With GW (G₀W₀@r2SCAN), we obtain for NaF5 (I41/amd, No. 141) (at 20 GPa) a calculated band gap of 2.0 eV.
Calculations on Hg4Cd2Se3S3 (P1, No. 1) with HSE06 yield a calculated band gap of 0.6 eV.
Calculations on Al2Ni4HfSc (P-6m2, No. 187) with HSEsol yield a calculated band gap of 0.0 eV.
With HSE06, we obtain for GaCr6P (Pm-3, No. 200) a calculated band gap of 0.0 eV.